hybrid DFT (HSE06) gives Mn2Co4GeSb in P4/mmm a calculated E_gap of 0.00 eV.
DFT-PBEsol predicts that W₄IrRh₃ in Fmm2 has a calculated E_gap of 0.00 eV.
r2SCAN+rVV10 gives TaW₂C₂ in R3̄m a calculated E_gap of 0.00 eV.
HSEsol+SOC gives AgInGa₅ in P4/mmm (under biaxial strain of +2.4% in the (110) plane, other dimensions fixed) a calculated E_gap of 0.00 eV.
optB88-vdW gives CH8N4O4Te in P-1 (+2% biaxial strain in the (100) plane) a calculated E_gap of 2.78 eV.
r2SCAN0 gives InGa4PSb4 in I-4 a calculated E_gap of 1.63 eV.
When Cu2ZnSiTe4 (I-42m) is measured, the band gap is 1.47 eV (tetragonal). PBEsol+U predicts that stannite Cu₂ZnSiTe₄ has a calculated E_gap of 0.49 eV.
hybrid DFT (HSE06) predicts that NbMoSi2C4 in P3m1 (P3m1 order with 40% unlike pairs) has a calculated E_gap of 0.00 eV.
hybrid DFT (HSE06) gives Sc₃InSe₃S₃ in R3 a calculated E_gap of 1.99 eV.
DFT-PBEsol gives Zr3TiS8 in R-3m (at 2 GPa) a calculated E_gap of 0.24 eV.
r2SCANh predicts that ordered Cd₀.₂₅Hg₀.₂₅Zn₀.₅Te in Pm (biaxially strained by -1.2% in the (001) plane) has a calculated E_gap of 1.39 eV.
GW (G0W0@r2SCAN) gives Na2H4ScO4Cl in P4/nmm (on the lattice of Na2H4AlO4Cl) a calculated E_gap of 7.38 eV.
EV93 predicts that BiSbOS₂ in Cmc2₁ has a calculated E_gap of 1.20 eV.
hybrid DFT (HSE06) gives CdAlSbS in R3m a calculated E_gap of 1.03 eV.
hybrid DFT (HSE06) predicts that Ba₄YBiO₈ in Cmmm has a calculated E_gap of 3.35 eV.
HSE12 predicts that TiCuSiP in P4/nmm (using the ZrCuSiP cell parameters) has a calculated E_gap of 0.00 eV.
DFT-PBEsol predicts that Fe₇Pt in P4/mmm has a calculated E_gap of 0.00 eV.
LAK predicts that CdSr₂MoO₅ in Immm has a calculated E_gap of 0.73 eV.
DFT-PBEsol predicts that La₄AsPTe₂ in Pmm2 (biaxially strained by -3% in the (001) plane) has a calculated E_gap of 0.00 eV.
DFT (LDA) gives Ru₄Pd₄Ni in I4/mmm (uniaxial [001] strain of +2%) a calculated E_gap of 0.00 eV.
DFT (r2SCAN) predicts that CaZrNb₂O₈ in I4̄m2 ([110]–[001] shear strain: +3%) has a calculated E_gap of 3.69 eV.
r2SCAN+rVV10 predicts that InPbSb in P6₃mc (biaxially strained by -1.5% in the (0001) plane) has a calculated E_gap of 0.00 eV.
HSE06+D3 predicts that GaBiS in C2/m (+1% biaxial strain in the (100) plane, other dimensions held) has a calculated E_gap of 0.81 eV.
DFT (LDA) predicts that BaBi4O6Br2 in I4/mmm has a calculated E_gap of 0.00 eV.
hybrid DFT (HSE06) predicts that ordered PbZnS₀.₅Se₁.₅ in P3m1 has a calculated E_gap of 1.40 eV.
GAM predicts that Ti₂W₂CoPt₃Si₈ in C2/m has a calculated E_gap of 0.00 eV.
HSE06+D3(BJ) predicts that C₄H₅NO₄Se in P1̄ (uniaxial [010] strain of +2.4%) has a calculated E_gap of 4.73 eV.
rev-vdW-DF2 gives thiocyanogen in P2₁2₁2₁ (using the C₂N₂Se₂ cell parameters) a calculated E_gap of 2.55 eV.
hybrid DFT (HSE06) predicts that Mo₇Co₆ in R3̄m (uniaxial [11̄00] strain of +4.5%, laterally clamped) has a calculated E_gap of 0.00 eV.
hybrid DFT (HSE06) gives Sc₅MnPd₄ in P4/mmm (non-spin-polarized) a calculated E_gap of 0.00 eV.
DFT (LDA) gives RhAu₃Cu₄ in I4/mmm a calculated E_gap of 0.00 eV.
PBE0 predicts that tetragonal zircon BiVO4 in I41/amd has a calculated E_gap of 4.46 eV.